Calculated properties

LAK on r2SCAN geometries predicts that an O atom (bonded to 2 Ga and 1 Zn; 2.50 Å from the defect) at interstitial H (charge -1; as H on metal; nearest metals Ga at 1.5 Å, Ga at 2.5 Å, Ga at 2.6 Å, Zn at 3.2 Å and Ga at 3.4 Å) in amorphous InGaZnO4 of low density (5.53 g/cm³) (remark: such values missed their lab check; a learned potential made the glass; usually not the lowest form at this charge; includes a lasting rearrangement of the glass) has a quadrupole coupling C_Q of ¹⁷O of 5.28 MHz.